Mg25Mn2Se27 in R3m, rhombohedral (distant pair) was studied in HSE, where its shortest Mn–Mn distance equals 7.289 Å. Within r²SCAN, Mg4MnNi7 in Cmm2 (close pair) is found to have a shortest Mn–Mn distance of 2.554 Å. C4MnMo5N4Ru2 in Cm, monoclinic (intermediate defect pair) was studied in r²SCAN, where its shortest Mn–Mn distance equals 3.896 Å.